DFT-HSE06 gives InGaAl4P2Sb4 in Cm a ΔEf of -0.3 eV atom⁻¹.
GW (G0W0 from r²SCAN) predicts that orthorhombic copper zinc silicon sulfide ([001] axis strained by +2.25%, remaining dimensions unchanged) has a calculated minimum direct band gap of 2.159 eV. Measurements on unstrained Cu2ZnSiS4 (wurtz-stannite, Pmn21) find a smallest direct gap of 3.32 eV (300 K).
DFT-HSE06 predicts that Ba2V3O9 in P21 (+1.5% uniaxial strain parallel to [001]) has a largest on-site spin moment of 0.781 μB, a total energy per atom referenced to zero strain of 1.036 meV atom⁻¹ and a uniaxial stress (tension positive) of 1.507 GPa.
DFT-r2SCAN predicts that TaNbMo2 in P4/mmm has an a-axis length of 3.217 Å, a c-axis lattice parameter of 6.436 Å, a mass density of 11.61 g/cm3, an avg. NN distance rNN of 2.785 Å and a minimum pair distance r_min around Mo sites of 2.785 Å.